Simulation summary

When an O atom (bonded to 1 In, 2 Ga and 1 Zn; 3.68 Å from the defect) at interstitial H (charge -1; as a hydroxyl; nearest metals Ga at 2.4 Å, Ga at 2.5 Å, Zn at 2.5 Å, Zn at 2.7 Å and In at 2.9 Å) in low-density a-InGaZnO4 (ρ = 5.53 g/cm³) is calculated with LAK on r2SCAN geometries (remark: such values missed their lab check; a learned potential made the glass; metals trap two of the electrons, and in HSE06 such forms are almost never as stable as charge +1; includes a lasting rearrangement of the glass), the C_Q(¹⁷O) is 1.84 MHz.